First-principles data

La3Sc (Imm2), (100) surface plane, 5.4 Å slab by DFT-PBEsol -> mean distance to the closest neighbouring atom 3.305 Å, z_max − z_min of the slab's atomic positions 3.681 Å, shortest interatomic distance d_min 3.119 Å
zinc germanium arsenide (ZnGeAs2), (110) surface slab, ≈8 Å thick, As → P substitution at the outermost As sites by DFT (LDA) -> mean distance to the closest neighbouring atom 2.343 Å, geometric thickness (center to center of the outermost atoms) 6.377 Å, distance from a substituted site to the nearest host atom in the film 2.238 Å
WMoGeSi3 (P4mm), (110) surface plane, 6.8 Å slab by DFT-PBEsol -> mean distance to the closest neighbouring atom 2.531 Å, z_max − z_min of the slab's atomic positions 4.875 Å, shortest interatomic distance d_min 2.482 Å
rock salt titanium mononitride, (001) surface plane, 19.1 Å slab by DFT-PBE -> mean distance to the closest neighbouring atom 2.089 Å, z_max − z_min of the slab's atomic positions 17.12 Å, shortest interatomic distance d_min 1.988 Å